Computed values

Formula, Space group, Case, Functional, Remark, Result
"P21/c HfO2 with 6.25% of the cations replaced by Na, charge-balanced by O vacancies at 4.69% site concentration", -, "0 GPa, Hf30Na2O61 quasirandom supercell, single configuration", hybrid DFT (HSE06), -, mean static permittivity (at fixed strain) 16.3; lowest principal static permittivity (at fixed strain) 14.4; middle principal static permittivity (at fixed strain) 17.0; highest principal static permittivity (at fixed strain) 17.5
ruthenium dioxide (RuO2), P4_2/mnm, "one Ar atom captured by the Ru monovacancy, Ar at a site neighboring 6 O", DFT (r2SCAN), "run without spin, though r2SCAN would give the crystal moments", shortest Ar-O distance 2.24 Å; distance of Ar from the nearest ideal Ru site (a vacated one) 0.00 Å
clean (0001) face of Al2O3 in the alpha phase, -, "surface O atom (bonded to 5 Al; 2.1 Å below the adsorbate-free surface's top heavy atom; one of 3 alike) beside reacted SiMe2Cl2 (split into C2H6ClSi (on O) and Cl (on Al)), coverage 0.73 × 10¹⁴ cm⁻²", r2SCAN on r2SCAN+rVV10 geometries, other products may be lower, "Bader charge of O (ground state) -1.70 e; Bader charge of O (with the core hole, counting its charge) -0.99 e; range of the initial-state O 1s shifts over the like atoms (highest less lowest) 0.28 eV"
diamond (carbon), -, "Pd_C defect, charge state +2", HSE06 (partly with r2SCAN force constants) + T-matrix, "not checked against measurements; from a small supercell, whose images affect the defect strongly", "lowest resonant phonon-scattering frequency (sharp or broad, from the scattering phase shifts) 5.6 THz"
a-InZnO (In:Zn = 1:2), -, "O atom (bonded to 2 In and 2 Zn; 3.75 Å from the defect) at interstitial H (charge -1; as a hydroxyl; nearest metals Zn at 2.4 Å, Zn at 2.4 Å, In at 2.6 Å, In at 2.7 Å and Zn at 2.7 Å)", HSE06 on r2SCAN geometries, "such values missed their lab check; a learned potential made the glass; it may ionize in a larger cell; metals trap two of the electrons, and in HSE06 such forms are almost never as stable as charge +1; includes a lasting rearrangement of the glass", quadrupole coupling C_Q of ¹⁷O -1.74 MHz
reaction AlH3(N(CH3)3)* → AlH3* + N(CH3)3* on Al-terminated θ-CuAl2(001) precovered with 6.2 I per nm², -, in-plane cell area 1.46 nm², harmonic transition-state theory on optB88-vdW//rev-vdW-DF2, "the same calculation in rev-vdW-DF2 missed its lab check on clean surfaces' barriers; the surface itself rearranges; any barrier to entering the layer is left out; no saddle, and the path may rise further; may be too fast, as any rise to the separated fragments isn't counted", "log10 of the reaction probability per collision from the gas (300 °C, if the layer doesn't block it) -4.6"
reaction Ni(Me-amd)2* → Ni(CH3NC(CH3)NCH2)(Me-amd)* + H* on Al/Ni-terminated NiAl(110) precovered with 1.8 CH3CH(CH2)CH3 per nm², -, "1.64 nm² cell, Me-amd: N,N'-dimethylacetamidinate", rev-vdW-DF2, -, C-H distance in the transition state (breaking bond) 1.70 Å; magnitude of the transition state's imaginary frequency (rigid slab) 594 cm-1; net Bader charge on the adsorbate in the transition state -2.17 e; zero-point correction to the forward barrier -0.21 eV
an Al vacancy near the interface of Si3N4 on the polar faces of Al0.25Ga0.75N, -, "5.8 Å into the Al0.25Ga0.75N from interface 1, the metal face, (0001), of Al0.25Ga0.75N against Si3N4, at a site bonded to 4 N", hybrid DFT (HSE06), one site in one model; the defect moves or rebonds away from this site, "net spin moment (charge state +2) 1 μB; shortest distance across the vacancy, N-N (charge state +2) 1.26 Å; largest Hirshfeld spin of one atom, on Ga (charge state +2) 0.20 μB"
OH-terminated α-cristobalite SiO2(101) with 4.9 single Si-OH groups per nm², -, "band of the O-H stretch of OH bonded to Si (the higher in wavenumber of 2 such; one mode per cell) at the reacting site before the step La-O-H* + HfCl4 → La-O-HfCl3* + HCl (earlier: LaCp3 binds at O-H and loses Cp as CpH, then H2O replaces the grafted group's Cp with OH, releasing CpH (twice)), in-plane cell area of 1.6 nm²", DFT (PBEsol), "other bonds also changed, which the equation doesn't show", mean length of the stretching bonds 0.971 Å
zinc blende SiGe, -, "Sn_Ge-F_i pair, an ordered alloy, charge +1, C1 but nearly Cs symmetry, atom: the defect's F, with 1 Si and 1 Sn as neighbours", DFT (r2SCAN), "the defect has a further local mode, which wasn't calculated", bond angle Si-F-Sn 147 degrees
a-GaZnO (Ga:Zn = 1:2), -, "Zn atom (bonded to 4 O; 3.91 Å from the defect) at an O vacancy holding one H (charge +1; as H on metal; the missing O was bonded to 4 Zn; nearest metals Zn at 1.7 Å, Zn at 2.0 Å, Zn at 2.2 Å, Zn at 2.7 Å and Zn at 3.2 Å)", LAK on r2SCAN geometries, such values missed their lab check; a learned potential made the glass, quadrupole coupling C_Q of ⁶⁷Zn 25.4 MHz
hydroxylated monoclinic ZrO2(-111) (bridging OH density 4.5 nm⁻²), -, "band of the bend of OH bonded to Hf and two Zr (the lower in wavenumber of 2 such; one mode per cell) at the reacting site before the step O-H* + O-HfCl3* → (O)2HfCl2* + HCl (earlier: HfCl4 binds at O-H and loses Cl as HCl), in-plane cell area of 1.3 nm²", r2SCAN+rVV10, not checked against measurements, "infrared intensity (per cell, field normal to the surface) 9.1 km/mol"
clean Ta(110), -, "F atom (bonded to 3 Ta of the surface; one of 2 alike) of reacted MoF6 (split into F4Mo (on Ta) and 2 × F (on Ta)), coverage 0.81 × 10¹⁴ cm⁻²", r2SCAN ΔSCF on r2SCAN+rVV10 geometries, not checked against measurements; other products may be lower, "core-level F 1s binding-energy shift (relative to F bonded to Mo in gaseous MoF6, after adding the adsorbate-free surface's work function) -2.97 eV; initial-state part of the F 1s shift (relative to F bonded to Mo in gaseous MoF6, after adding the adsorbate-free surface's work function) -0.25 eV; final-state (screening) part of the F 1s shift (relative to F bonded to Mo in gaseous MoF6, after adding the adsorbate-free surface's work function) -2.72 eV"
O vacancy with 2 N in place of 2 O beside it near the interface of amorphous SiO2 on β-Ga2O3(-201), -, "at a depth of 1.0 Å inside the β-Ga2O3, measured from interface 1", HISS, one site in one model; the defect moves or rebonds away from this site; includes a wider rearrangement of the stack; not checked against measurements, passivation reaction energy (negative if exothermic) exchanging atoms with N2 molecules and O2 molecules (Fermi level at mid-gap of β-Ga2O3) 6.24 eV
a-SnO2 with interstitial H, -, "number of atoms: 156, sample index: 1, Fermi level: CBM, reference: ½H2", HSE06 (relaxed in HSE06), a learned potential made the glass; not checked against measurements, "formation energy at the most stable site (charge +1) -1.79 eV; formation energy at the most stable site (charge -1, counting only the hydride at -1) 0.70 eV"
clean Cu(111), -, "surface Cu atom (bonded to 9 Cu, and to N of the adsorbate; 0.1 Å above the adsorbate-free surface's top heavy atom) beside intact adsorbed SiH3(NMe2), coverage 1.14 × 10¹⁴ cm⁻²", RPBE ΔSCF on r2SCAN+rVV10 geometries, "its lab check passed, but had no case like this", "core-level Cu 2p3/2 binding energy (from the Fermi level, calibrated to one measured line) 932.62 eV; core-level Cu 2p3/2 binding-energy shift (relative to the substrate's own line) -0.19 eV"